| formula | system | theory | β [deg] | V/N_cation [Å³] |
|---|---|---|---|---|
| monoclinic Hf0.5Zr0.5O2 of space group P21/c doped with Al at a 6.25% cation-site fraction and H at a 3.12% anion-site fraction | cell and ions relaxed to zero stress, single Hf15Zr15Al2O62H2 SQS cell | r²SCAN+rVV10 | 99.6 | 34.31 |
| (Mg, Mo) co-doped monoclinic HfO2 (P21/c) with 3.12% Mg and 3.12% Mo on the cation sites | cell and ions relaxed to zero stress, single Hf30MgMoO64 SQS cell | r²SCAN+rVV10 | 99.2 | 34.07 |
| Tb-doped monoclinic HfO2 (P21/c) with Tb on 6.25% of cation sites and charge-compensating vacancies on 1.56% of O sites | cell and ions relaxed to zero stress, single Hf30Tb2O63 SQS cell | r²SCAN+rVV10 | 99.2 | 34.81 |